Computed values

We ran PBEsol+DMFT on the (110) surface of RhZn [Pm-3m] (18.9 Å film) and found that its max. long-lived d moment (PM state) is 0.164 μB, its highest instantaneous on-site magnetic moment of the d electrons is 1.095 μB and its quasi-particle mass in units of the bare band mass is 1.222. When NiPt3Co4 [Immm] is calculated with PBEsol+DMFT, the max. long-lived d moment (PM state) is 1.158 μB, the highest instantaneous on-site magnetic moment of the d electrons is 1.753 μB and the quasi-particle mass in units of the bare band mass is 2.501.